First-principles data

compound  space group  case  theory  remark  result
a-InGaO (In:Ga = 1:2)  -  O atom (of a hydroxyl; neighbours Ga at 1.85 Å (which has 4 O), In at 2.35 Å (6 O), In at 2.49 Å (6 O); H at 1.013 Å; 1.01 Å from the defect) at interstitial H (charge +1; as a hydroxyl; nearest metals Ga at 2.4 Å, In at 2.8 Å, Ga at 2.8 Å, In at 3.0 Å and Ga at 3.1 Å), 1 eV broadening applied, energy calibrant: measured ZnO peak  r2SCAN with a full core hole  not checked against measurements; a learned potential made the glass  absolute height of the 1st of 5 peaks in the oxygen K-edge absorption spectrum 0.84 Mb; oxygen K-edge photoabsorption cross section at peak 2 of 5 0.98 Mb; O K-edge XANES peak cross-section (peak 3 of 5) 1.35 Mb; maximum cross-section of the 4th of 5 peaks in the O K-edge absorption spectrum 0.53 Mb; maximum cross-section of the 5th of 5 peaks in the O K-edge absorption spectrum 0.38 Mb
h-BN  -  Mg dopant on a B site, at the measured lattice, charge +1, spin 1, about C3v symmetry, nucleus: B with 3 N at 1.44 Å, 3.75 Å from the atom with the most spin, mean of 6 alike  DFT-HSE06  -  ¹¹B nuclear quadrupole coupling eQV_zz/h 3.73 MHz; EFG asymmetry parameter η 0.04; spin density integrated over the atom's Voronoi cell 0.003 electrons; s-projected spin magnetization within the atom's PAW sphere 0.001 electrons; site-projected net spin of p character (PAW sphere) 0.002 electrons
interstitial H in amorphous Sn-Zn oxide (Sn:Zn = 1:2)  -  charge -1, with H bonded to Zn at 1.69 Å, Sn at 1.91 Å, and 2.37 Å from the nearest O  DFT-r2SCAN  a learned potential made the glass; this method's wavenumbers just missed their lab check  largest harmonic wavenumber of the hydrogen vibrations 1495 1/cm; H Bader charge -0.44 e
decomposition of chemisorbed or physisorbed CHC to surface-bound C2 and H on Si/Ti-terminated Ti5Si3(0001)  -  -  RPBE//rev-vdW-DF2  not checked against measurements; the program warned about an electronic state; an adsorbed atom has sunk below the surface  energy of reaction with all species adsorbed separately -0.96 eV
H3O⁺-promoted acid hydrolysis of the Si-F bond of the halogen-etched Si model cluster Si(SiH3)3-F in water  -  1 M etchant, +6 explicit H2O, direct reaction, no adduct formed  r2SCAN-D4/SMD//B3LYP-D4  this method missed its lab check; probably too high, as the hydronium must stay beside the bond  free energy of the pre-reaction complex with respect to the isolated reactants at 25 °C 35.5 kJ mol⁻¹; ΔG‡ relative to separated reactants (Si–O forming, Si–F breaking, 2 H transfers, 25 °C) 58.7 kJ mol⁻¹; ΔG of the product complex vs. separated reactants (25 °C) 39.6 kJ mol⁻¹
wurtzite GaN  P63mc  Li on Ga's site next to interstitial H, charge +1, spin 1, about Cs symmetry, nucleus: Ga with 4 N at 1.93 to 1.95 Å, 1.95 Å from the atom with the most spin, mean of 2 alike, the higher in isotropic coupling's size of 2 such  DFT-HSE06  -  C_Q(⁶⁹Ga) 14.6 MHz; EFG asymmetry parameter η 0.09; spin density integrated over the atom's Voronoi cell -0.006 electrons; s-projected spin magnetization within the atom's PAW sphere -0.006 electrons; site-projected net spin of p character (PAW sphere) -0.010 electrons; atomic d spin population ρ_d (PAW sphere) 0.010 electrons
a-GaZnO (Ga:Zn = 1:2)  -  O atom (bonded to 2 Ga and 2 Zn at 1.89 to 2.27 Å), quenched structure 3, no defects  LAK on r2SCAN geometries  such values missed their lab check; a learned potential made the glass  C_Q (e²qQ/h) of ¹⁷O -2.57 MHz
a-InZnO (In:Zn = 2:1)  -  In atom (with a share of the trapped electrons; neighbours O at 2.08, 2.10, 2.17 and 2.27 Å; nearest metal In at 2.77 Å; 3.09 Å from the defect) at interstitial H (charge -1; as a hydroxyl; nearest metals Zn at 2.4 Å, Zn at 2.5 Å, In at 2.7 Å, In at 2.8 Å and In at 3.0 Å)  HSE06 on r2SCAN geometries  such values missed their lab check, which had only other elements; a learned potential made the glass; metals trap two of the electrons, and in HSE06 such forms are almost never as stable as charge +1; includes a lasting rearrangement of the glass  C_Q(¹¹⁵In) 148 MHz; EFG asymmetry parameter η 0.13